Calculated properties

Q: What does r2SCAN+rVV10 give for BCl3 adsorbed on bare Pd(111) (coverage 0.95 per nm², intact)?
A: The d_min(Cl_ads-Pd_surf) is 2.59 angstrom, the d_min(B_ads-Pd_surf) is 2.03 angstrom and the largest change in boron-chlorine bond length on adsorption is 0.115 angstrom.